[optB88-vdW//rev-vdW-DF2] reaction Rh(acac)3* + H* → Rh(acac)2* + Hacac* on Rh(211), Hacac: acetylacetone (enol), acac: acetylacetonate (remark: the same calculation in rev-vdW-DF2 missed its lab check; the saddle is only one stage's, and another may be higher; DFT didn't follow the whole path): ΔE‡ from the separately adsorbed reactants = 1.59 eV
[r2SCAN+rVV10//rev-vdW-DF2] reaction Ta(Cp)* + H* → Ta* + CpH* on Si-terminated TaSi2(10-12) (remark: the same calculation in rev-vdW-DF2 missed its lab check; the saddle is only one stage's, and another may be higher; DFT didn't follow the whole path): ΔE‡ from the separately adsorbed reactants = 4.33 eV
[RPBE//rev-vdW-DF2] elementary step Ir(CH₂CHCHCH₂)* + O* → Ir(CH₂CHCCH₂)* + OH* on Ir(211): ΔE‡ from the separately adsorbed reactants = 1.85 eV
[RPBE//rev-vdW-DF2] elementary step CHCHCHCHCHCHCCH* + O* → CHCHCHCHCHCHCC* + OH* on Cu(111) (remark: close to its periodic image, so may depend on the cell's size): ΔE‡ from the separately adsorbed reactants = 0.73 eV